First-principles data

compound; symmetry; system; functional; displacement d_max of the most displaced host atom [angstrom]
Mn1 S1; #166; neutral interstitial C, 28-atom cell; GGA-PBE; 0.768